First-principles data

MACE-MPA-0 (machine-learned potential) gives Ru on the Ta site in tetragonal Ta4CuTe4Se4 (I-4m2) (1 in every 8 substituted) a substitutional energy of 0.6 eV.
r²SCAN+D3(BJ) gives Nb on the Ti site (site 1 of 3) in monoclinic Ti5Sn2 (C2/m) (1 in every 20 substituted) a substitutional energy of 0.3 eV.
DFT (r2SCAN) predicts that Au on the Cu site in cubic Ca4Cu (Pm-3m) (1 in every 8 substituted) has a substitutional energy of -1.7 eV.
DFT (PBEsol) gives Hg on the Zn site in tetragonal Rh3Zn (I4/mmm) (1 in every 8 substituted) a substitutional energy of 1.4 eV.
r²SCAN+rVV10 gives Zn substituting for In (site 1 of 2) in In2Al5As7 (R3m) (1 in 6) (remark: doubtful: it includes the strain energy of another functional's geometry) a substitutional energy of 0.5 eV.
hybrid DFT (HSE06) predicts that Zn on the Al site in trigonal AlSnO3 (P-31m) (1 in every 6 substituted) (remark: doubtful: it includes the strain energy of another functional's geometry) has a substitutional energy of 7.3 eV.
DFT (r2SCAN) predicts that Bi on the Sb site in monoclinic Ba2LaSbO6 (C2/m) (1 in every 4 substituted) (remark: doubtful) has a substitutional energy of 2.7 eV.
DFT (r2SCAN) predicts that Pb on the Si site (site 5 of 5) in monoclinic Si5GeSn4 (C2) (1 in every 15 substituted) has a substitutional energy of 0.4 eV.
TM gives Cd on the Mg site in cubic Sr2MgAg (Fm-3m) (1 in every 8 substituted) (remark: doubtful: it includes the strain energy of another functional's geometry) a substitutional energy of -0.5 eV.
hybrid DFT (HSE06) gives Ni substituting for Zn in chalcopyrite ZnSiAs2 (I-42d) (1 in 8) (remark: doubtful: it includes the strain energy of another functional's geometry) a substitutional energy of 1.0 eV.
AM05 predicts that Ga on the Li site in ilmenite LiNbO3 (1 in every 8 substituted) (remark: doubtful: it includes the strain energy of another functional's geometry) has a substitutional energy of 3.3 eV.
DFT-LDA gives Sn on the As site in tetragonal Ba2As (I4/mmm) (1 in every 10 substituted) (remark: doubtful: it includes the strain energy of another functional's geometry) a substitutional energy of 1.2 eV.
rMS-RPBEl gives Ba on the Sr site (14-fold site) in monoclinic Sr10Si10O (C2/m) (1 in every 20 substituted) (remark: doubtful: it includes the strain energy of another functional's geometry) a substitutional energy of 0.6 eV.
SevenNet-l3i5 (machine-learned potential) gives Pd on the Ru site in tetragonal RuIr3 (I4/mmm) (1 in every 8 substituted) a substitutional energy of 0.5 eV.
DFT (PBEsol) predicts that Ir on the Sn site in pyrite-type SnO2 (1 in every 8 substituted) has a substitutional energy of 3.5 eV.
DFT (r2SCAN) gives P on the As site (next to 2 Al and 2 B) in tetragonal AlBAs2 (P-4m2) (1 in every 16 substituted) a substitutional energy of -0.3 eV.
PET-OMat-S (machine-learned potential) gives Ge substituting for Ga (site 2 of 2) in Ga2AlB2As5 (R3m) (1 in 6) a substitutional energy of 0.9 eV.
hybrid DFT (HSE06) predicts that Fe substituting for Nb in Nb2AlC MAX phase (P63/mmc) (1 in 16) has a substitutional energy of 2.2 eV.
MACE-MPA-0+D3(BJ) (machine-learned potential) gives Si on the Ge site (6-fold site) in titanite-type CaGe2O5 (C2/c) (1 in every 8 substituted) a substitutional energy of -2.8 eV.
DFT (r2SCAN) predicts that F on the O site (next to 2 Ta) in trigonal NaBa3Ta2O9 (P-3m1) (1 in every 18 substituted) (remark: doubtful) has a substitutional energy of -3.4 eV.
r²SCAN+D3(BJ) gives I substituting for Se (site 5 of 8) in Ga3AlSe4 (P3m1) (1 in 24) (remark: doubtful) a substitutional energy of 1.8 eV.
WC predicts that Bi on the Sn site (site 1 of 2) in monoclinic SnGe4 (Cm) (1 in every 6 substituted) (remark: doubtful: it includes the strain energy of another functional's geometry) has a substitutional energy of 0.9 eV.
DFT (PBEsol) gives C substituting for N in Ba4N2FBr (R-3m) (1 in 8) a substitutional energy of 3.8 eV.
MACE-MPA-0 (machine-learned potential) gives Cu on the Nb site in rocksalt NbC (1 in every 16 substituted) a substitutional energy of 3.7 eV.